DFT results

[MEAM (force field)] zinc-blende silicon carbide: total-energy difference E − E_P3m1 = -5.18 meV/atom